First-principles data

| compound | system | theory | remark | formation energy (charge +1) [eV] | formation energy (charge 0) [eV] |
|---|---|---|---|---|---|
| an O vacancy near the interface of amorphous SiO2 on β-Ga2O3(-201) | 6.1 Å into the β-Ga2O3 from interface 1, at a site bonded to 4 Ga, Fermi level at the VBM of β-Ga2O3, against O2 molecules | r²SCAN | one site in one model; not checked against measurements | 3.17 | 5.11 |